compound, space group, system, functional, remark, ordinary low-field Hall coefficient RH for B ∥ a at 295 K (negative for electrons) [×10⁻¹⁰ m³/C], low-field ordinary Hall coefficient RH at 295 K for B ∥ c [×10⁻¹⁰ m³/C], directionally averaged low-field Hall coefficient R0 at T = 295 K [×10⁻¹⁰ m³/C]
NbGe₂, "P6₂22, hexagonal", r2SCAN structure, r2SCAN + SOC + Boltzmann transport with a constant mean free path, the same calculation in r2SCAN missed its lab check, 3.05, 1.68, 2.59